Calculated properties

Crystal  Space group  Method  Remark  Result
monoclinic Ca3Ge2P4  P2_1/c  HSE06 + SOC  -  thermoelectric power of the undoped crystal at 600 K with density-of-states scattering 437 μV K⁻¹
tetragonal AlGa2Sb3  I-4m2  r2SCAN + SOC  The undoped crystal's own electrons and holes change the coefficient by 10 μV/K or more up to 10¹⁹ per cm³ at 900 K, and the second set's often at heavier doping and lower temperature too. Those values hang on the gap, and on giving electrons and holes the same relaxation time. r2SCAN usually makes a gap too narrow. HSE06 gives these bands a gap of 0.96 eV  thermoelectric power of the undoped crystal at 300 K with density-of-states scattering -1040 μV K⁻¹
tetragonal Ba5Sb2O2  P4/mmm  HSE06 + SOC  -  thermoelectric power of the undoped crystal at 300 K with density-of-states scattering 103 μV K⁻¹
hexagonal Ga2Th  P6/mmm  HSE06 + SOC  -  thermoelectric power of the undoped crystal at 300 K with density-of-states scattering -6 μV K⁻¹; thermoelectric power of the undoped crystal at 600 K with density-of-states scattering -12 μV K⁻¹; thermoelectric power of the undoped crystal at 900 K with density-of-states scattering -11 μV K⁻¹
AgNbTeO6  P-31c  HSE06 + SOC  -  thermoelectric power of the undoped crystal at 900 K with density-of-states scattering -1098 μV K⁻¹
cubic FeMnTaGe  F-43m  HSE06 + SOC  -  thermoelectric power of the undoped crystal at 600 K with density-of-states scattering -520 μV K⁻¹; thermoelectric power of the undoped crystal at 900 K with density-of-states scattering -476 μV K⁻¹
Bi2Se3  P21/m  HSE06 + SOC  -  thermoelectric power of the undoped crystal at 300 K with density-of-states scattering -1006 μV K⁻¹
rhombohedral Tl6TeO12  R-3  HSE06 + SOC  The holes are so heavy that they may hop rather than move in bands, which the calculation assumes  thermoelectric power of the undoped crystal at 600 K with density-of-states scattering -577 μV K⁻¹; thermoelectric power of the undoped crystal at 900 K with density-of-states scattering -350 μV K⁻¹
tetragonal TiGeO3  I4/m  r2SCAN+U + SOC  -  thermoelectric power of the undoped crystal at 900 K with density-of-states scattering -588 μV K⁻¹
PtP2O7  P21/c  r2SCAN + SOC  -  thermoelectric power of the undoped crystal at 900 K with density-of-states scattering -1086 μV K⁻¹
Na2MgPb  P63/mmc  HSE06 + SOC  -  thermoelectric power of the undoped crystal at 900 K with density-of-states scattering 10 μV K⁻¹
trigonal mercury(II) telluride  P3_221  r2SCAN + SOC  The undoped crystal's own electrons and holes change the coefficient by 10 μV/K or more up to 10¹⁸ per cm³ at 600 K and up to 10¹⁹ at 900 K, and the second set's often at heavier doping and lower temperature too. Those values, of which some even have their sign reversed, hang on the gap, and on giving electrons and holes the same relaxation time. r2SCAN usually makes a gap too narrow. HSE06 gives these bands a gap of 0.89 eV  thermoelectric power of the undoped crystal at 300 K with density-of-states scattering -1049 μV K⁻¹
Rh2WO6  P42/mnm  HSE06 + SOC  -  thermoelectric power of the undoped crystal at 600 K with density-of-states scattering -995 μV K⁻¹
orthorhombic In5S5Br  Pmn2_1  r2SCAN + SOC  -  thermoelectric power of the undoped crystal at 600 K with density-of-states scattering -41 μV K⁻¹; thermoelectric power of the undoped crystal at 900 K with density-of-states scattering 5 μV K⁻¹
hexagonal disodium diselenide  P6_3/mmc  HSE06 + SOC  -  thermoelectric power of the undoped crystal at 600 K with density-of-states scattering -1016 μV K⁻¹
orthorhombic ScB2C2  Pbam  r2SCAN + SOC  The undoped crystal's own electrons and holes change the coefficient by 10 μV/K or more up to 10²¹ per cm³ at 300 K, up to 10²¹ at 600 K and up to 10²¹ at 900 K, and the second set's often at heavier doping and lower temperature too. Those values, of which some even have their sign reversed, hang on the overlap, and on giving electrons and holes the same relaxation time. r2SCAN can close a real gap  thermoelectric power of the undoped crystal at 900 K with density-of-states scattering 4 μV K⁻¹
Ag2InGaO4  P-3m1  HSE06 + SOC  -  thermoelectric power of the undoped crystal at 900 K with density-of-states scattering -925 μV K⁻¹
ZrI2  Pmn21  HSE06 + SOC  -  thermoelectric power of the undoped crystal at 300 K with density-of-states scattering 788 μV K⁻¹
orthorhombic HgCu2GeSe2S2  Fmm2  HSE06 + SOC  -  thermoelectric power of the undoped crystal at 600 K with density-of-states scattering -673 μV K⁻¹; thermoelectric power of the undoped crystal at 900 K with density-of-states scattering -436 μV K⁻¹
orthorhombic iridium disulphide  Pnma  HSE06 + SOC  -  thermoelectric power of the undoped crystal at 900 K with density-of-states scattering -96 μV K⁻¹
orthorhombic lead monosulfide  Pnma  HSE06 + SOC  -  thermoelectric power of the undoped crystal at 600 K with density-of-states scattering -208 μV K⁻¹
orthorhombic AuLaSrS3  Cmcm  r2SCAN + SOC  -  thermoelectric power of the undoped crystal at 900 K with density-of-states scattering -1039 μV K⁻¹
monoclinic GeSeS  P2_1/c  r2SCAN + SOC  -  thermoelectric power of the undoped crystal at 900 K with density-of-states scattering -914 μV K⁻¹
tetragonal ZnCu2Sr2O2Se2  I4/mmm  HSE06 + SOC  -  thermoelectric power of the undoped crystal at 900 K with density-of-states scattering -1038 μV K⁻¹
hexagonal MoW3Se4S4  P-6m2  r2SCAN + SOC  The undoped crystal's own electrons and holes change the coefficient by 10 μV/K or more up to 10¹⁹ per cm³ at 900 K, and the second set's often at heavier doping and lower temperature too. Those values hang on the gap, and on giving electrons and holes the same relaxation time. r2SCAN usually makes a gap too narrow. HSE06 gives these bands a gap of 0.95 eV  thermoelectric power of the undoped crystal at 900 K with density-of-states scattering 1 μV K⁻¹
trigonal Bi3Te2S  P-3m1  r2SCAN + SOC  The undoped crystal's own electrons and holes change the coefficient by 10 μV/K or more up to 10¹⁹ per cm³ at 300 K, up to 10²⁰ at 600 K and up to 10²⁰ at 900 K, and the second set's often at heavier doping and lower temperature too. Those values hang on the gap, and on giving electrons and holes the same relaxation time. r2SCAN usually makes a gap too narrow. HSE06 gives these bands a gap of 0.04 eV  thermoelectric power of the undoped crystal at 900 K with density-of-states scattering 35 μV K⁻¹
monoclinic Mg2Sr2As3  C2/m  r2SCAN + SOC  The undoped crystal's own electrons and holes change the coefficient by 10 μV/K or more up to 10¹⁸ per cm³ at 600 K and up to 10¹⁹ at 900 K, and the second set's often at heavier doping and lower temperature too. Those values hang on the gap, and on giving electrons and holes the same relaxation time. r2SCAN usually makes a gap too narrow. HSE06 gives these bands a gap of 1.00 eV  thermoelectric power of the undoped crystal at 300 K with density-of-states scattering 151 μV K⁻¹
tetragonal Cu2YLaO2S2  P4mm  r2SCAN + SOC  -  thermoelectric power of the undoped crystal at 900 K with density-of-states scattering -1029 μV K⁻¹
rhombohedral ordered Cd0.8Zn0.2O  R3m  HSE06 + SOC  -  thermoelectric power of the undoped crystal at 600 K with density-of-states scattering -867 μV K⁻¹; thermoelectric power of the undoped crystal at 900 K with density-of-states scattering -565 μV K⁻¹
monoclinic AuBaSe3  P2_1/m  HSE06 + SOC  -  thermoelectric power of the undoped crystal at 300 K with density-of-states scattering 0 μV K⁻¹; thermoelectric power of the undoped crystal at 600 K with density-of-states scattering -1 μV K⁻¹
tetragonal Ti2La2O5S2  I4/mmm  HSE06 + SOC  -  thermoelectric power of the undoped crystal at 900 K with density-of-states scattering 28 μV K⁻¹
tetragonal Al2GeTe  I-42d  r2SCAN + SOC  -  thermoelectric power of the undoped crystal at 600 K with density-of-states scattering 71 μV K⁻¹